First-principles data

Compound, Symmetry, Case, Method, Calculated band gap [eV], lab value
Ir2Co, C2/m, "(001) surface, 12.0 Å film", HSE06, 0.0, -
Mg3Ga, -, "film with its surfaces parallel to the (111) planes, approx. thickness 12 Å, In instead of the outermost Ga", HISS, 0.0, -
MgZn4S3Te2, R3m, -, r²SCAN, 0.8, -
AgBi3O4Br2, Amm2, "(110) face, 3.9 Å thin film", PBEsol, 2.2, -
La2RhAs2, P63/mmc, -, HSE12, 0.0, -
Y4PdAg2Ga, R-3m, -, optB88-vdW, 0.0, -
perovskite LuGaO3, Pnma, -, r2SCAN+D4, 4.8, -
ZrTiCu, P4/nmm, "(100) surface, 6.1 Å film", HISS, 0.0, -
Co2GaGe2, P-3m1, "(0001) face, 14.1 Å thin film", r²SCAN, 0.0, -
Nb6Mn7, R-3m, -, PBEsol+DMFT, 0.0, -
Mg4La4Zn3CdIn4, P-43m, -, HSE06, 0.0, -
tetragonal rutile vanadium dioxide, -, -, WC, 0.0, VO2 (phase not stated): band gap 0.6 eV (insulating phase)
CdI2-type calcium iodide, -, "nanosheet, 1-layer-thick film", GW (G0W0@PBEsol), 7.1, bulk CaI2 (P-3m1): band gap 6.0 eV
TiNb4, C2/m, "(100) face, 20.2 Å thin film", SG4, 0.0, -
Zr6Ru5Pd, Immm, "(001) face, 6.9 Å thin film", HISS, 0.0, -
Ir5Pt, Cmmm, -, HSEsol, 0.0, -